Simulation summary

monoclinic Al8Mo3 [C2/m, no. 12], Mo interstitial, cell_angle_beta 101 / PBEsol + transition-state theory with r2SCAN vibrations (remark: the same calculation in r2SCAN missed its lab check on diffusion in compounds; its lowest form is Mo on Al's site plus Al interstitial; a lower path may exist) / log10 D_d ∥ b (defect diffusivity in cm²/s, T = 300 °C) -10.1